Simulation summary

formula & case & functional & remark & mean energy of the minority-spin Mn d level in the conduction band (above the valence band edge) [eV] & bottom of the minority-spin Mn d level in the conduction band (above the valence band edge) [eV] & top of the minority-spin Mn d level in the conduction band (above the valence band edge) [eV] & filling of the minority-spin Mn d level in the conduction band [%] & share on Mn of the minority-spin Mn d level in the conduction band [%] \\
\hline
InGaZnO4 (R3m) with Mn on 11.1% of the Ga sites (1.4×10²¹ cm⁻³) & crystal with Ga and Zn in separate layers, periodic array of neutral dopants, at the undoped r2SCAN lattice, no spin-orbit coupling & LAK on r2SCAN geometries & not checked against measurements; the valence band edge is ill-defined & 4.29 & 3.97 & 5.50 & 0.0 & 75 \\
Mn-doped In2O3 (Ia-3, 9.5×10²⁰ cm⁻³, 3.12% of In sites substituted) & charge-neutral periodic doping, site bonded to 6 oxygen atoms, cell fixed to the undoped r2SCAN lattice, dopant site symmetry 2, no spin-orbit interaction & HSE06 on r2SCAN geometries & not checked against measurements; another form is close in energy, and other methods may prefer it & 6.00 & 5.59 & 6.55 & 0.0 & 66 \\
Mn-doped 2H-WS2 (P63/mmc) with 4.17% of W sites substituted (7.7×10²⁰ cm⁻³) & bulk layered, fixed cell of the undoped crystal (r2SCAN+rVV10), periodic neutral dopants, C2v site, SOC excluded & LAK on r2SCAN+rVV10 geometries & not checked against measurements; another form is close in energy, and other methods may prefer it; the valence band edge is ill-defined & 1.66 & 1.06 & 2.07 & 0.0 & 48 \\